Calculations on a neutral vacant Hf site in Hf2ZrTiSi8 (C222) (24-atom cell) with r2SCAN yield a N(E) within ~0.4 eV of EF of 0.406 states/eV per atom. Calculations on a neutral As-on-C antisite defect (next to 6 Zr) in ZrNbCAs (P-3m1) (32-atom cell) with MS0 yield a N(E) within ~0.4 eV of EF of 0.247 states/eV per atom. With PBEsol, we obtain for a substitutional Cl impurity at the S site in Nb5S4 (I4/m) (1 in 12) a N(E) within ~0.4 eV of EF of 0.499 states/eV per atom. With r2SCAN, we obtain for a substitutional As impurity at the Ge site in Sc4GeTe3 (Cmmm) (1 in 4) a N(E) within ~0.4 eV of EF of 0.516 states/eV per atom. Calculations on Al substituting for Ir in CaIrO3 (Cmcm) (1 in 6) with r2SCAN yield a N(E) within ~0.4 eV of EF of 0.465 states/eV per atom. With HSE06, we obtain for a neutral C interstitial in Mo6CoPt (P4/mmm) (32-atom cell) a N(E) within ~0.4 eV of EF of 0.725 states/eV per atom. Calculations on a neutral vacant Si site (site 5 of 5) in TiCo2NiSi5 (P3m1) (36-atom cell) with r2SCAN-L yield a N(E) within ~0.4 eV of EF of 0.376 states/eV per atom. Calculations on a neutral vacant Zn site in La5Ag2Zn (I4/mcm) (32-atom cell) with r2SCAN+SOC yield a N(E) within ~0.4 eV of EF of 1.117 states/eV per atom.